Q: What does transition-state theory on r2SCAN+rVV10 give for the reaction O-H* + HfCl4 → O-HfCl3* + HCl on hydroxylated α-cristobalite SiO$_2$(101) (4.9 single silanols/nm²) (surface cell area 1.63 nm², p = 10 Pa) (remark: not checked against measurements)?
A: The k$_B$ T² d ln k$_{des}$/dT for the gaseous product at 250 °C is 0.28 eV, the lg(A/s⁻¹), desorption of the gaseous product, T = 250 °C is 15.6 and the log10[k$_{des}$(product) (s⁻¹)] at 250 °C is 12.9.